First-principles data

With ωB97M-V/C-PCM//B3LYP-D4, we obtain for the transformation of S(O)2(OH)(OOH) plus Si2H6 into H2SO4 plus SiH2(OH)(SiH3) under aqueous conditions (undissociated molecules at 1 mol/L in pure water, no explicit solvent) (remark: checked against only a few measurements) a change in Gibbs energy on reaction at 25 °C of -424.9 kJ/mol.

Calculations on a ferroelectric o-phase (Pca21) Hf0.5Zr0.5O2 (001) layer between two grounded W (110) contacts (8 cation planes thick, ordered alloy, bcc W strained to fit the film, abrupt single-domain model, polarization counted from cubic fluorite, with Nb in place of the metal of the electrode's first plane at its top interface, polarized away from the top interface) with PBEsol on r2SCAN+rVV10 geometries (remark: the same calculation in HSE06 missed its lab check) yield an E_C − E_F at the interface that the polarisation points away from of 0.95 eV, a conduction-band offset from the electrode Fermi level (P toward the interface) of 1.75 eV, a hole Schottky barrier height with polarization pointing away from the interface of 3.11 eV and a hole barrier Φ_h at the interface with positive bound polarization charge of 2.31 eV.

With ωB97M-V//r2SCAN+rVV10, we obtain for the reaction H* + H* → H2(g) (recombinative desorption) at two bonded surface atoms (Ga-H and Sb-H) on otherwise bare GaSb(110) (1.58 nm² cell) (remark: r2SCAN+rVV10 missed its lab check on barriers) an activation energy of 1.41 eV and a backward barrier from the adsorbed products of 1.45 eV.

With HSE06, we obtain for the Sn_Si–Au_Si center in diamond cubic silicon (charge +1, spin 1, about C3v symmetry, nucleus: Sn with 3 Si at 2.54 Å and 1 Au at 2.70 Å, part of the defect, 2.7 Å from the atom with the most spin) (remark: the ground state is unsure; rough, as it's sensitive to the k-mesh; the isotropic part lacks core polarization) an A(¹¹⁹Sn) principal value (smallest in magnitude) of 53.2 MHz, an A(¹¹⁹Sn) principal value (middle in magnitude) of 53.2 MHz and a largest-magnitude principal value of the ¹¹⁹Sn hyperfine tensor of 67.3 MHz.